Within r2SCAN meta-GGA, ZrMn6Si6 (space group P6/mmm) is found to have a B_0 of 173 GPa.